First-principles data

Task: estimate the r²SCAN molecular dynamics result for one impact of a neutral 50 eV Ar atom on initially clean buckled-dimer Si(100)-p(2×2) with 13.5 F atoms added per nm² (vertical incidence, aimed 0.1 Å from the highest Si, line passing 1.30 Å from an F at z = +0.8 Å and 1.50 Å from an F at z = +0.6 Å (z up from the top), slab 0 K) (remark: the slab is thin for this impact; one trajectory, not a mean).
Answer: Ar projectile depth at deepest penetration (from the topmost host atom, positive downward) -1.04 Å

Task: estimate the r²SCAN molecular dynamics result for one impact of a neutral 25 eV Ar atom on β-Si3N4(0001) covered with OH (6.0 nm⁻²) and NH (6.0 nm⁻²) (incident along the normal, on a line that passes 1.51 Å from H 1.1 Å above the top and 0.44 Å from H 0.5 Å above the top, slab at 0 K) (remark: one trajectory, not a mean).
Answer: Ar projectile depth at deepest penetration (from the topmost host atom, positive downward) -0.06 Å, minimum over time of the distance from the projectile to the nearest H atom 1.60 Å, minimum over time of the distance from the projectile to the nearest N atom 1.77 Å, minimum over time of the distance from the projectile to the nearest O atom 2.42 Å, minimum over time of the distance from the projectile to the nearest Si atom 2.43 Å and max. recoil energy (target Si atoms) 1.33 eV

Task: estimate the r²SCAN molecular dynamics result for one impact of a neutral 15 eV Ar atom on p(2×1)-O/Mo(110) with O at 0.5 ML in 3-fold hollow sites (incident along the normal, on a line that passes 0.97 Å from Mo 0.1 Å below the top and 1.70 Å from Mo at the top, slab at 0 K) (remark: one trajectory, not a mean).
Answer: Ar projectile depth at deepest penetration (from the topmost host atom, positive downward) -1.12 Å, minimum over time of the distance from the projectile to the nearest Mo atom 1.77 Å, minimum over time of the distance from the projectile to the nearest O atom 2.53 Å, max. recoil energy (target Mo atoms) 4.55 eV and max. recoil energy (target O atoms) 0.21 eV

Task: estimate the r²SCAN molecular dynamics result for one impact of a neutral 75 eV Ar atom on clean (0001)-oriented ruthenium surface (θ_i = 0°, aim point 0.1 Å off the centre of the largest gap between the top atoms, impact parameters 1.46 Å and 1.58 Å to two Ru atoms at the top, T = 0 K) (remark: one trajectory, not a mean).
Answer: Ar projectile depth at deepest penetration (from the topmost host atom, positive downward) 0.93 Å, minimum over time of the distance from the projectile to the nearest Ru atom 1.29 Å and max. recoil energy (target Ru atoms) 36.98 eV

Task: estimate the r²SCAN molecular dynamics result for one impact of a neutral 25 eV Ar atom on α-quartz SiO2(0001), geminal silanol density 9.7 nm⁻², loaded with 2.8 nm⁻² HF (normal incidence, aimed 0.1 Å from the highest Si atom, on a line passing 1.57 Å from H 1.6 Å above the top and 1.78 Å from O 1.6 Å above the top, slab at 0 K) (remark: one trajectory, not a mean).
Answer: Ar projectile depth at deepest penetration (from the topmost host atom, positive downward) -0.09 Å, minimum over time of the distance from the projectile to the nearest H atom 1.94 Å, minimum over time of the distance from the projectile to the nearest O atom 1.81 Å and minimum over time of the distance from the projectile to the nearest Si atom 1.77 Å

Task: estimate the r²SCAN molecular dynamics result for one impact of a neutral 25 eV Ar atom on TiN(111), with a full layer of O in the places of the next N (incident along the normal, on a line that passes 0.46 Å from O 0.9 Å above the top and 1.34 Å from Ti at the top, slab at 0 K) (remark: one trajectory, not a mean).
Answer: Ar projectile depth at deepest penetration (from the topmost host atom, positive downward) -1.32 Å, minimum over time of the distance from the projectile to the nearest N atom 2.94 Å, minimum over time of the distance from the projectile to the nearest O atom 1.58 Å, minimum over time of the distance from the projectile to the nearest Ti atom 1.99 Å, max. recoil energy (target Ti atoms) 3.20 eV and max. recoil energy (target N atoms) 2.29 eV

Task: estimate the r²SCAN molecular dynamics result for one impact of a neutral 25 eV Ar atom on one-layer-thick 2D WSe2 (normal incidence, impact line 1.12 Å from a top Se atom and 1.16 Å from a W atom 1.7 Å below the top, slab at 0 K) (remark: one trajectory, not a mean).
Answer: Ar projectile depth at deepest penetration (from the topmost host atom, positive downward) -0.55 Å, minimum over time of the distance from the projectile to the nearest Se atom 1.74 Å, minimum over time of the distance from the projectile to the nearest W atom 2.54 Å, max. recoil energy (target Se atoms) 5.79 eV and max. recoil energy (target W atoms) 4.22 eV